{"formula": "GaAlSb2", "sg": "P-4m2", "case": "In_{Ga}, an ordered alloy", "xc": "DD-RSH-CAM", "r_min(In–Sb), charge state q = 0 [Å]": 2.78, "off-center displacement of In (charge state 0) [Å]": 0.01}